HSE06 run on BaMg₂F₆ in No. 123, (100) surface plane, top layer a half-occupied layer of BaF₂, then Mg₂F₄, from the bulk band edges finished: conduction band minimum below the vacuum level = -0.45 eV
r2SCAN+rVV10 run on chalcopyrite copper gallium ditelluride, neutral Ga monovacancy (V_Ga), μ_Ga at the Ga-rich limit finished: unrelaxed defect formation energy = 2.14 eV
HSE06 run on AgGaTeSe in No. 9, (110) surface plane, top layer Ag, then Te and Ag, from the bulk band edges finished: ionization potential (IP) = 5.31 eV
r2SCAN with HSE06 band edges run on Cu3NbS2Se2 in Cmm2, Tb dopant on a Cu site, Wyckoff position 4c at (0.25, 0.25, 0.48) (remark: further charges may be stable) finished: number of unpaired electrons outside 4f shells in charge state +2 = 0.00, number of unpaired electrons outside 4f shells in charge state +1 = 1, number of unpaired electrons outside 4f shells in charge state 0 = 0.00
r²SCAN run on D022 NbPd3 in I4/mmm, (101) surface, ending in half a plane of Pd over Pd and Nb finished: outward relaxation of surface Pd atoms relative to the slab center = -0.11 Å
HSE06 run on MgGa₂Se₂S₂ in No. 166, Zn atom occupying a Ga lattice site (Zn_Ga) finished: (-/+) transition level above the valence band = 0.74 eV, (-/+) transition level below the conduction band = 1.64 eV
r2SCAN+rVV10 with HSE06 band edges run on Mg₂CdZn₂Te₅ in No. 119, Nd atom occupying a Cd lattice site (Nd_Cd) (remark: 4f levels left out) finished: (0/+) donor level above the valence band = 2.03 eV, donor ionization energy (0/+) = 0.29 eV, acceptor ionization energy (-/0) = 2.21 eV, (-/0) acceptor level below the conduction band = 0.12 eV
r²SCAN run on MgPd₅Te in No. 123, (100) surface plane, top layer a half-occupied layer of MgPd₂, then Pd₃Te finished: surface energy per unit area = 1.26 J/m^2